DFT results

A Bi_Hf center in HfZrO4 (P-1, No. 2) (an ordered alloy) was studied in r²SCAN, where its closest bismuth–oxygen distance, charge state +1 equals 2.08 Å and its Bi displacement from the ideal lattice site, charge state +1 equals 0.03 Å.
A Bi_Sn center in inverse spinel Zn2SnO4 (P4_122, No. 91) was studied in HSE, where its closest bismuth–oxygen distance, charge state +1 equals 2.05 Å, its Bi displacement from the ideal lattice site, charge state +1 equals 0.01 Å, its closest bismuth–oxygen distance, charge state 0 equals 2.14 Å, its Bi displacement from the ideal lattice site, charge state 0 equals 0.08 Å, its closest bismuth–oxygen distance, charge state -1 equals 2.21 Å and its Bi displacement from the ideal lattice site, charge state -1 equals 0.14 Å.